| crystal | space group | functional | average volume per atom [A^3/atom] |
|---|---|---|---|
| W2ScCuO8 | P2/c | r2SCAN meta-GGA | 11.3 |